Simulation summary

crystal & symmetry & system & theory & remark & result \\
\hline
gas-phase dissociation HfEt(NMe2)3 → Hf(NMe2)3 + C2H5 & - & - & B2GP-PLYP-D3(BJ)//ωB97X-D3(BJ) & not checked against measurements & BDE at 0 K 3.22 eV \\
reaction Cu(hfac)(cod)* → Cu(cod)* + hfac* on Cu(111) & - & cod: 1,5-cyclooctadiene, hfac: hexafluoroacetylacetonate & optB88-vdW//rev-vdW-DF2 & this method puts whole depositions too far uphill & ΔE$_{rxn}$ (species adsorbed separately) 0.00 eV \\
clean Si0.75Ge0.25(001)-2×1 & - & band of the rock of GeH3 bonded to Si (mixed with the motion of the slab's own bonds; 2 modes per cell) at the reacting site after the step GeH4(g) → GeH3* + H* (at the two atoms of one dimer (bare Si and bare Si)), 2.4 nm² surface cell & DFT (PBEsol) & not checked against measurements; the product may have lower forms & infrared intensity per cell for polarization perpendicular to the surface 1.1 km/mol \\
gaseous EtNH2⁺ & - & doublet, cation of: ethylamine & ωB97X-D3(BJ) & - & C-H bond length (min.) 1.090 angstrom; length of the longest C–H bond 1.109 angstrom; interatomic distance d(C-C) 1.513 angstrom; r(C–N) 1.416 angstrom; r(N–H) 1.021 angstrom \\
gaseous Fe(C2H4)(CO)4 & - & name: tetracarbonyl(ethylene)iron & PBE0-D3(BJ)//ωB97X-D3(BJ) & not checked against measurements; the double hybrid and the other functionals disagree & ionization energy without geometry relaxation 8.23 eV; IE_ad 7.42 eV; EA (adiabatic, anion made up of loosely associated fragments) 1.16 eV \\
AlN (wurtzite), Ca content 16.7% and Si content 16.7% of cation sites & - & (0001) layer biaxially strained by -3%, one Al$_{32}$Ca$_{8}$Si$_{8}$N$_{48}$ quasirandom cell, no configurational averaging & r2SCAN meta-GGA & the same calculation in r2SCAN+rVV10 missed its lab check; functionals disagree widely & k_t² 0.1 % \\
aqueous Ga(OH)$_{2}$(H$_{2}$O)-AsH$_{2}$ + H$_{3}$PO$_{4}$ reaction (Ga–As cleavage, GaAs cluster model) & - & 1 further explicit water, etchant at 1 mol/L, a path on which the metal first binds the new group & PBE0-D3(BJ)/SMD//B3LYP-D4 & this method missed its lab check; a structure keeps a stray imaginary mode; includes the metal's uptake of water; the metal may hold too few waters & Gibbs free energy of the reactant complex relative to the separated reactants at 25 °C -34.8 kJ mol⁻¹ \\
fluorinated β-Ga$_{2}$O$_{3}$ (010) surface with an F coverage of 11.6 nm⁻² & - & reaction Ga* + 3 F* + 3 Zn(C2H5)2(g) → Ga vacancy + Ga(C2H5)3(g) + 3 ZnF(C2H5)(g) at a top Ga atom (originally bonded to 3 F and 2 O), 1.37 nm² supercell & ωB97M-V//r²SCAN+rVV10 & r2SCAN+rVV10 missed its lab check on which materials etch; the surface is metastable, as it has a lower form & energy of the overall reaction per atom removed 4.12 eV \\
reaction TaCl$_{3}$I(g) + e⁻ → TaCl$_{3}$(g) + I⁻(g) & - & - & r²SCAN-D4//ωB97X-D3(BJ) & not checked against measurements; a ground state's spin is unsure & E$_{th}$ (thermochemical, 0 K) -0.01 eV \\
the gas-phase dissociative electron attachment e⁻ + NbOBr2 → NbOBr⁻ + Br & - & - & B2GP-PLYP-D3(BJ)//ωB97X-D3(BJ) & not checked against measurements & E$_{th}$ (thermochemical, 0 K) 2.64 eV \\
Al(CH3)Cp adsorbed on Al-terminated Al3Ti(110) & - & - & optB88-vdW//rev-vdW-DF2 & the same calculation in rev-vdW-DF2 missed its lab check & E$_{form}$ (ref. Al(s), CH$_{4}$(g), H$_{2}$(g)) 5.12 eV \\
NiSi & Pnma & randomly distributed O interstitials, c = 3.1/100 per lattice site & r²SCAN on PBEsol geometries & a cell changed shape, which a film might not allow & approximate Ni share of the projected DOS at the Fermi level 81 %; approximate Si share of the projected DOS at the Fermi level 18 %; approximate O share of the projected DOS at the Fermi level 1 % \\
amorphous InGaZnO4 of low density (5.24 g/cm³) & - & Ga atom (bonded to 4 O; 3.27 Å from the defect) at an O vacancy holding one H (charge -1; as H on metal; the missing O was bonded to 1 Ga and 2 Zn; nearest metals Zn at 1.3 Å, Zn at 1.6 Å, Ga at 1.7 Å, In at 3.1 Å and Zn at 3.5 Å) & LAK on r²SCAN geometries & such values missed their lab check; a learned potential made the glass; metals trap two of the electrons, and in HSE06 such forms are almost never as stable as charge +1 & C_Q (e²qQ/h) of ⁷¹Ga 16.9 MHz \\
MoO$_{2}$N on Mo/N-terminated β-Mo$_{2}$N(001) & - & - & rev-vdW-DF2 & - & net charge of the adsorbed species by Bader analysis -1.57 e; Δφ on adsorption at 1.08 nm² per adsorbate 0.30 eV; highest-frequency harmonic mode of the adsorbate 768 cm⁻¹ \\
MgO & Fm$\bar{3}$m & Re substitutional on Mg & HSE06 hybrid DFT & spin-orbit coupling matters here, and is left out; less sure for a partly filled d or f shell; the carriers may be the host's own; a charge may not be stable; the host's gap may be too narrow & ε(4+/3+) − E$_{v}$ 0.32 eV; E$_{c}$ − ε(4+/3+) 6.22 eV \\
Y4RuCd & F-43m & r2SCAN structure & LAK & - & ρ₀λ product (constant mean free path approximation) 67.0 ×10⁻¹⁶ Ω m² \\